DFT results

| Compound | Space group | System | Functional | Remark | Result |
|---|---|---|---|---|---|
| L12 Pd3Sn | Pm-3m | Rh_Sn, 1 in 8 | HSE | doubtful | total spin magnetic moment of the cell 0.000 Bohr magnetons; highest spin magnetic moment among all atomic sites 0.018 Bohr magnetons |
| W2RhCo | I4/mmm | Ru_Co, 1 in 8 | optB86b-vdW | - | density of states N(E) averaged over approximately EF ± 0.4 eV 0.643 states/eV per atom |
| Na2AcSbTe4 | P2/m | neutral Te_Sb, 32-atom cell, from the pure elements | r2SCAN+SOC | doubtful: it includes the strain energy of another functional's geometry | defect formation energy 1.3 eV |
| ordered AlP0.75As0.25 | Amm2 | neutral V_P (site 1 of 4), 32-atom cell | PBEsol+D3(BJ) | doubtful: the moment doesn't fit the electron count, so bands are partly filled on this k-mesh | calculated largest energy gap near the Fermi level 0.823 eV; calculated highest occupied to lowest unoccupied eigenvalue gap 0.000 eV |
| B20 NiSi | P213 | Cu substituting for Ni, 1 in 16 | GGA-PBEsol | doubtful: the average over energy may be far from the value at the Fermi level itself, and can even change the other way | density of states N(E) averaged over approximately EF ± 0.4 eV 0.381 states/eV per atom |
| Mn4CuS8 | F-43m | - | HSE | not the ground state; doubtful: it includes the strain energy of another functional's geometry | formation enthalpy -0.6 eV atom⁻¹ |
| ReMoVSe5Te | Cm | - | OFR2 | - | directionally averaged hole effective mass (harmonic mean) 1.805 m₀ |
| Pt8Cu | I4/mmm | neutral H_i, 27-atom cell | GGA-PBEsol | - | density of states N(E) averaged over approximately EF ± 0.4 eV 1.214 states/eV per atom |